DFT results

| crystal | system | method | remark | result |
|---|---|---|---|---|
| Ru self-diffusion along the coincidence interface of Ru(0001) with N-terminated wurtzite AlN(000-1) | matched at 4:3 surface cells, rotated by 30°, AlN strained by 0.5% and 0.5% | RPBE | the same calculation in r2SCAN missed its lab check; an idealized interface | Em(V_Ru) along [2-1-10] 1.82 eV; Em(V_Ru) along [01-10] 1.82 eV; Em of the Ru self-interstitial along [2-1-10] 0.54 eV; Em of the Ru self-interstitial along [01-10] 0.54 eV |
| Ru self-diffusion along the coincidence interface of Ru(0001) with two sheets of graphene | matched at 13:16 surface cells, rotated by 13.9°, graphene strained by -1% and -1% | RPBE+D4 | the same calculation in r2SCAN missed its lab check; an idealized interface; its dispersion energy is unsure; not relaxed in its magnetic state | Em(V_Ru) along [2-1-10] 1.90 eV; Em(V_Ru) along [01-10] 1.90 eV |